Crystal & Symmetry & Case & Functional & Remark & Surface energy σ [J/m2] \\
\hline
GaIn$_2$LiSb$_2$Te$_2$(114) & No. 115 & - & r2SCAN+rVV10 & - & 0.5 \\
Tb5Ag2Sb & Fmmm & (101) surface & r2SCAN+rVV10 & perhaps lowered by a distortion & 1.1 \\
FeP$_6$Si(10-1) & No. 12 & spin-unpolarized & r2SCAN & - & 1.1 \\
AgAlTe$_4$Zn$_2$(102) & No. 121 & - & r2SCAN & - & 0.3 \\
NScV$_2$(001) & No. 129 & - & r2SCAN & - & 1.4 \\
NiPt3Al4 & R3 & (11-23) surface, no spin & r2SCAN & - & 1.8 \\
O$_{32}$Sb$_2$Sn$_{23}$Sr$_7$(110) & No. 1 & - & r2SCAN & - & 0.3 \\
Bi$_3$K$_4$O$_{12}$Sb(12-32) & No. 146 & - & r2SCAN & may be polar & 0.9 \\
Li2CdSiTe4 & I-4 & (112) surface & r2SCAN+rVV10 & - & 0.5 \\
Zn2InSbN4 & Pmn21 & (230) surface & r2SCAN+rVV10 & - & 1.5 \\
AlCu(011) & No. 51 & - & r2SCAN & - & 0.9 \\
BaCaPd$_4$Si$_4$(102) & No. 123 & - & r2SCAN & - & 0.9 \\
Mo4CrGe3 & I4/mcm & (100) surface & r2SCAN & - & 1.9 \\
CdCu$_4$Zr(210) & No. 216 & - & r2SCAN & - & 1.9 \\
Ba$_2$HfO$_6$Ta(101) & No. 123 & - & r2SCAN & - & 1.4 \\
Li4MgZn3N4 & P-43m & (221) surface & r2SCAN & may be polar & 1.2 \\